Calculations on Pt on the Ga site in InGaZnO4 [P2/m, No. 10] (+1 charge state, Ga and Zn arranged in ordered rows) with r²SCAN (remark: such values missed their lab check, which had only other elements) yield an average initial-state Zn 2p core-level shift (CLS, binding-energy scale) from pristine bulk for 2 atoms in the shell 3.2 Å from the defect center, lower in value of the shell's 2 environments of 0.47 eV, a zinc 2p initial-state chemical shift in binding energy, referenced to the perfect lattice and averaged over the 2 atoms in the higher-valued of 2 distinct sets lying 3.2 Å from the centre of the defect of 0.65 eV, an initial-state Ga 2p BE shift vs. pristine bulk (one atom, 3.2 Å from defect center) of 0.67 eV, an initial-state Ga 2p BE shift vs. pristine bulk (one atom, 3.4 Å from defect center) of 0.24 eV, an initial-state Zn 2p core-level binding-energy shift relative to the perfect crystal, averaged over 2 atoms 3.5 Å from the defect center of 0.65 eV and an initial-state Ga 2p BE shift vs. pristine bulk (one atom, 3.5 Å from defect center) of 0.22 eV.

Calculations on Li on the Zn site in B4 ZnO (net charge -1 e) with r²SCAN (remark: such values missed their lab check, which had only other elements) yield an initial-state Zn 2p core-level binding-energy shift relative to the perfect crystal, averaged over 2 atoms 3.1 Å from the defect center of -0.51 eV and an initial-state Zn 2p core-level binding-energy shift relative to the perfect crystal, averaged over 10 atoms 3.2 Å from the defect center of -0.49 eV.